We ran r²SCAN on the SnS-type monolayer Pb₂SSe with Pb and S in the upper half and Pb and Se in the lower half (with the polar displacement along the diagonal, on its own relaxed lattice) (remark: not checked against measurements) and found that its energy relative to the polar phase is 1.62 meV per 4-atom cell.